DFT results

We ran optB86b-vdW on a tin atom occupying a gallium lattice site (Sn_Ga) (next to 4 Sb) in ordered GaP0.2Sb0.8 in I-4 (1 in 20) (remark: doubtful: it includes the strain energy of another functional's geometry) and found that its substitution energy is 0.62 eV.
We ran DFT (r2SCAN) on an arsenic atom occupying a selenium lattice site (As_Se) in ordered BeSe0.25Te0.75 in P-4m2 (1 in 8) and found that its substitution energy is 2.10 eV.
When a copper atom occupying a silver lattice site (Cu_Ag) in La2AgBi in P4/mmm (1 in 8) is calculated with hybrid DFT (HSE06) (remark: doubtful: it includes the strain energy of another functional's geometry), the substitution energy is 0.42 eV.
When a tantalum atom occupying a molybdenum lattice site (Ta_Mo) in Chevrel-phase Mo3Te4 (1 in 12) is calculated with hybrid DFT (HSE06), the substitution energy is -0.03 eV.
When a cadmium atom occupying a silver lattice site (Cd_Ag) in NaY2AgSe4 in P2/m (1 in 4) is calculated with DFT (LDA) (remark: doubtful: it includes the strain energy of another functional's geometry), the substitution energy is 0.07 eV.
We ran hybrid DFT (HSE06) on a bismuth atom occupying a tellurium lattice site (Bi_Te) (4-fold site) in InGaSTe in Pm (1 in 8) (remark: doubtful: it includes the strain energy of another functional's geometry) and found that its substitution energy is 1.68 eV.
When a lead atom occupying an antimony lattice site (Pb_Sb) (next to 2 Se and 4 Te) in Ge2Sb2SeTe4 in Cm (1 in 8) is calculated with SOGGA11 (remark: doubtful: it includes the strain energy of another functional's geometry), the substitution energy is -0.55 eV.
We ran DFT (r2SCAN) on Ni substituting for Zn (site 1 of 4) in Ir2AgZn9 in P4/mmm (1 in 36) and found that its substitution energy is -0.21 eV.
We ran MACE-MPA-0 (machine-learned potential) on Nb substituting for Ta (site 4 of 4) in a sheet of Ta4WSe10 (1 in 8) and found that its substitution energy is -0.23 eV.
When an antimony atom occupying a tellurium lattice site (Sb_Te) in AgCuGa2Se2Te2 in C2 (1 in 10) is calculated with SevenNet-l3i5+D3(BJ) (machine-learned potential), the substitution energy is 0.64 eV.
When Br substituting for B in NiB in Cmcm (1 in 12) is calculated with r²SCAN-L (remark: doubtful: it includes the strain energy of another functional's geometry), the substitution energy is 6.39 eV.
We ran hybrid DFT (HSE06) on a barium atom occupying a lanthanum lattice site (Ba_La) in LaNi2In in P6_3/mmc (1 in 8) (remark: doubtful: it includes the strain energy of another functional's geometry) and found that its substitution energy is 1.25 eV.
We ran DFT-PBEsol on a bromine atom occupying a tellurium lattice site (Br_Te) (site 4 of 4) in a sheet of ZrTiSe2Te2 (1 in 12) and found that its substitution energy is -1.18 eV.
When a lead atom occupying a copper lattice site (Pb_Cu) in rhombohedral perovskite LaCuO3 (1 in 8) is calculated with WC (remark: doubtful: it includes the strain energy of another functional's geometry), the substitution energy is 0.83 eV.
We ran SevenNet-0 (machine-learned potential) on Ge substituting for Bi in Na3Bi in P-3c1 (1 in 6) and found that its substitution energy is 1.31 eV.
We ran DFT (r2SCAN) on a silver atom occupying a cobalt lattice site (Ag_Co) (next to 1 Co, 2 Fe, 7 Ni and 2 Pd) in Fe3Co3PdNi9 in Pm (1 in 6) and found that its substitution energy is 0.96 eV.